r²SCAN gives Ru2O5 [No. 12] a Pugh's ratio B/G of 2.19, a longitudinal speed of sound of 6.13 km/s, a transverse sound velocity of 3.27 km/s, an average speed of sound of 3.65 km/s, a Debye characteristic temperature of 469 K and a minimum lattice thermal conductivity κ_min of 1.3 W/m-K.
r²SCAN gives MgZr4InN2 [No. 187] (remark: metallic, and in good metals electrons carry most of the heat) a Pugh's ratio B/G of 1.62, a longitudinal speed of sound of 5.93 km/s, a transverse sound velocity of 3.45 km/s, an average speed of sound of 3.83 km/s, a Debye characteristic temperature of 437 K and a minimum lattice thermal conductivity κ_min of 1.0 W/m-K.
r²SCAN+rVV10 gives La4GeSbSe2 [P2/m] (remark: metallic, and in good metals electrons carry most of the heat) a Pugh's ratio B/G of 1.73, a longitudinal speed of sound of 4.31 km/s, a transverse sound velocity of 2.46 km/s, an average speed of sound of 2.73 km/s, a Debye characteristic temperature of 260 K and a minimum lattice thermal conductivity κ_min of 0.52 W/m-K.
r²SCAN gives Ti2PtAuAl2 [P-6m2] (remark: metallic, and in good metals electrons carry most of the heat) a Pugh's ratio B/G of 2.32, a longitudinal speed of sound of 5.09 km/s, a transverse sound velocity of 2.67 km/s, an average speed of sound of 2.98 km/s, a Debye characteristic temperature of 353 K and a minimum lattice thermal conductivity κ_min of 0.92 W/m-K.
r²SCAN gives Sc4Co2IrCu [No. 166] (remark: metallic, and in good metals electrons carry most of the heat) a Pugh's ratio B/G of 1.84, a longitudinal speed of sound of 5.18 km/s, a transverse sound velocity of 2.91 km/s, an average speed of sound of 3.23 km/s, a Debye characteristic temperature of 379 K and a minimum lattice thermal conductivity κ_min of 0.95 W/m-K.
r²SCAN gives YRh6Ge3Si [No. 187] (remark: metallic, and in good metals electrons carry most of the heat) a Pugh's ratio B/G of 2.27, a longitudinal speed of sound of 5.82 km/s, a transverse sound velocity of 3.07 km/s, an average speed of sound of 3.43 km/s, a Debye characteristic temperature of 413 K and a minimum lattice thermal conductivity κ_min of 1.1 W/m-K.
r²SCAN gives ScZnAlGe2 [No. 156] (remark: metallic, and in good metals electrons carry most of the heat) a Pugh's ratio B/G of 1.67, a longitudinal speed of sound of 5.47 km/s, a transverse sound velocity of 3.16 km/s, an average speed of sound of 3.50 km/s, a Debye characteristic temperature of 392 K and a minimum lattice thermal conductivity κ_min of 0.92 W/m-K.
r²SCAN predicts that NdCo12B6 [R-3m] (remark: metallic, and in good metals electrons carry most of the heat) has a Pugh's ratio B/G of 1.75, a longitudinal speed of sound of 6.81 km/s, a transverse sound velocity of 3.88 km/s, an average speed of sound of 4.31 km/s, a Debye characteristic temperature of 598 K and a minimum lattice thermal conductivity κ_min of 1.8 W/m-K.
r²SCAN predicts that Y6In2C [No. 225] (remark: metallic, and in good metals electrons carry most of the heat) has a Pugh's ratio B/G of 1.37, a longitudinal speed of sound of 4.67 km/s, a transverse sound velocity of 2.84 km/s, an average speed of sound of 3.14 km/s, a Debye characteristic temperature of 314 K and a minimum lattice thermal conductivity κ_min of 0.65 W/m-K.
r²SCAN predicts that AgMn(SeO4)2 [P-1] has a Pugh's ratio B/G of 1.79, a longitudinal speed of sound of 3.71 km/s, a transverse sound velocity of 2.10 km/s, an average speed of sound of 2.34 km/s, a Debye characteristic temperature of 297 K and a minimum lattice thermal conductivity κ_min of 0.80 W/m-K.
r²SCAN+rVV10 predicts that La3GaSe6 [Cmc21] has a Pugh's ratio B/G of 2.49, a longitudinal speed of sound of 3.86 km/s, a transverse sound velocity of 1.97 km/s, an average speed of sound of 2.21 km/s, a Debye characteristic temperature of 214 K and a minimum lattice thermal conductivity κ_min of 0.46 W/m-K.
r²SCAN gives Sc4Pt2AuZn [R-3m] (remark: metallic, and in good metals electrons carry most of the heat) a Pugh's ratio B/G of 2.97, a longitudinal speed of sound of 4.31 km/s, a transverse sound velocity of 2.08 km/s, an average speed of sound of 2.34 km/s, a Debye characteristic temperature of 264 K and a minimum lattice thermal conductivity κ_min of 0.68 W/m-K.
r²SCAN+rVV10 gives CaCoSn [No. 129] (remark: metallic, and in good metals electrons carry most of the heat) a Pugh's ratio B/G of 1.66, a longitudinal speed of sound of 4.33 km/s, a transverse sound velocity of 2.50 km/s, an average speed of sound of 2.78 km/s, a Debye characteristic temperature of 292 K and a minimum lattice thermal conductivity κ_min of 0.65 W/m-K.
r²SCAN+rVV10 gives Ag2AsPS4 [P1] a Pugh's ratio B/G of 2.33, a longitudinal speed of sound of 3.08 km/s, a transverse sound velocity of 1.61 km/s, an average speed of sound of 1.80 km/s, a Debye characteristic temperature of 189 K and a minimum lattice thermal conductivity κ_min of 0.44 W/m-K.
r²SCAN predicts that ScNiSi2 [Cmcm] (remark: metallic, and in good metals electrons carry most of the heat) has a Pugh's ratio B/G of 2.17, a longitudinal speed of sound of 7.12 km/s, a transverse sound velocity of 3.81 km/s, an average speed of sound of 4.25 km/s, a Debye characteristic temperature of 517 K and a minimum lattice thermal conductivity κ_min of 1.4 W/m-K.
r²SCAN gives Y3GaN2 [No. 194] (remark: metallic, and in good metals electrons carry most of the heat) a Pugh's ratio B/G of 1.52, a longitudinal speed of sound of 6.16 km/s, a transverse sound velocity of 3.65 km/s, an average speed of sound of 4.04 km/s, a Debye characteristic temperature of 459 K and a minimum lattice thermal conductivity κ_min of 1.1 W/m-K.